Simulation summary

C₁₁H₁₇Cl₃O₄ (No. 4) by r2SCAN+rVV10 => average partial charge on carbon by Bader partitioning 0.31 e, average partial charge on hydrogen by Bader partitioning 0.11 e, average partial charge on oxygen by Bader partitioning -1.20 e, average partial charge on chlorine by Bader partitioning -0.18 e
Rb2VCl5 (Fmm2) by r2SCAN+U+rVV10 => average partial charge on rubidium by Bader partitioning 0.88 e, average partial charge on vanadium by Bader partitioning 1.73 e, average partial charge on chlorine by Bader partitioning -0.70 e
Sn₂Ag₅Mg₂ (No. 38) by r²SCAN => average partial charge on magnesium by Bader partitioning 1.52 e, average partial charge on silver by Bader partitioning -0.48 e, average partial charge on tin by Bader partitioning -0.32 e
PbBaSi₃O₉ (No. 188) by r²SCAN => average partial charge on barium by Bader partitioning 1.72 e, average partial charge on lead by Bader partitioning 2.34 e, average partial charge on silicon by Bader partitioning 3.33 e, average partial charge on oxygen by Bader partitioning -1.56 e
GaInNi (No. 216) by r²SCAN => average partial charge on nickel by Bader partitioning -0.60 e, average partial charge on indium by Bader partitioning 0.43 e, average partial charge on gallium by Bader partitioning 0.16 e
Ir₃ScLa₂Ge₄ (No. 115) by r²SCAN => average partial charge on lanthanum by Bader partitioning 1.59 e, average partial charge on scandium by Bader partitioning 1.52 e, average partial charge on iridium by Bader partitioning -1.32 e, average partial charge on germanium by Bader partitioning -0.19 e
V2B (Fddd) by r²SCAN => average partial charge on vanadium by Bader partitioning 0.71 e, average partial charge on boron by Bader partitioning -1.43 e
LaAgTlCl₅ (No. 15) by r2SCAN+rVV10 => average partial charge on thallium by Bader partitioning 0.77 e, average partial charge on silver by Bader partitioning 0.60 e, average partial charge on lanthanum by Bader partitioning 2.12 e, average partial charge on chlorine by Bader partitioning -0.70 e
VYO₄ (No. 63) by r²SCAN => average partial charge on yttrium by Bader partitioning 2.32 e, average partial charge on vanadium by Bader partitioning 2.27 e, average partial charge on oxygen by Bader partitioning -1.15 e
SnPd₄Mg₂Sb (No. 166) by r²SCAN => average partial charge on magnesium by Bader partitioning 1.62 e, average partial charge on palladium by Bader partitioning -0.90 e, average partial charge on tin by Bader partitioning 0.32 e, average partial charge on antimony by Bader partitioning 0.02 e
IrV2S6 (P-1) by r2SCAN+rVV10 => average partial charge on iridium by Bader partitioning 0.50 e, average partial charge on vanadium by Bader partitioning 1.59 e, average partial charge on sulfur by Bader partitioning -0.61 e
MnNiAsO₆ (No. 163) by r2SCAN+U => average partial charge on nickel by Bader partitioning 1.48 e, average partial charge on manganese by Bader partitioning 2.03 e, average partial charge on arsenic by Bader partitioning 2.90 e, average partial charge on oxygen by Bader partitioning -1.07 e
SnZrAu₂ (No. 123) by r²SCAN => average partial charge on gold by Bader partitioning -0.83 e, average partial charge on zirconium by Bader partitioning 1.61 e, average partial charge on tin by Bader partitioning 0.06 e
Nb₃ZrC₄ (No. 65) by r²SCAN => average partial charge on zirconium by Bader partitioning 1.97 e, average partial charge on niobium by Bader partitioning 1.85 e, average partial charge on carbon by Bader partitioning -1.88 e
rutile OsO₂ by r²SCAN => average partial charge on osmium by Bader partitioning 2.01 e, average partial charge on oxygen by Bader partitioning -1.00 e
K3SnTe3 (P21/c) by r2SCAN+rVV10 => average partial charge on potassium by Bader partitioning 0.80 e, average partial charge on tin by Bader partitioning 0.60 e, average partial charge on tellurium by Bader partitioning -1.00 e